Simulation summary

Compound	Case	Method	Remark	E<sub>b</sub> (positive if bound) vs. interstitial F 5.8 Å into amorphous In<sub>2</sub>O<sub>3</sub>, E<sub>F</sub> at the valence band maximum of amorphous In<sub>2</sub>O<sub>3</sub> [eV]	F dissociation energy to interstitial F 5.8 Å into a-In<sub>2</sub>O<sub>3</sub>, E<sub>F</sub> at mid-gap of a-In<sub>2</sub>O<sub>3</sub> [eV]
Sn_In-F complex near the a-HfO<sub>2</sub>/a-In<sub>2</sub>O<sub>3</sub> interface	distance from interface 1 into the amorphous In<sub>2</sub>O<sub>3</sub>: 3.0 Å	HSE	one site in one model; includes a wider rearrangement of the stack; not checked against measurements	-0.06	-0.06